Computed values

With PBEsol ΔSCF on r²SCAN+rVV10 geometries, we obtain for a surface Ir atom (bonded to 9 Ir, and to Cl of the adsorbate; level with the adsorbate-free surface's top heavy atom; one of 6 alike) beside the adsorbed product of the step WCl4* → WCl3* + Cl* (earlier: WCl5 dissociates at its bond to Cl) on clean Ir(111) (θ = 0.98 nm⁻²) (remark: its lab check passed, but had no case like this; the product may have lower forms) an Ir 4f7/2 core-level binding energy (CLBE, Fermi-level reference, aligned to one measured peak) of 60.48 eV and a binding energy offset of the iridium 4f7/2 photoemission peak from the substrate's own peak of -0.32 eV.